{"compound": "a free-standing (001) film of 6 cation layers cut from antipolar orthorhombic (Pbca) ZrO2", "system": "indexed on a 10.1 × 5.3 × 5.1 Å cell, bare, doped with 2 La for Zr and 1 O vacancy per 53 Å² cell, dopants in the second cation layer", "method": "PBEsol on r2SCAN+rVV10 geometries", "remark": "not checked against measurements", "reaction energy for La doping that consumes hexagonal La₂O₃ and yields monoclinic ZrO₂ [eV per La]": -0.403, "vacuum-level offset of the doped film minus that of the undoped film (dopant-side face relative to the opposite face) [eV]": 1.18}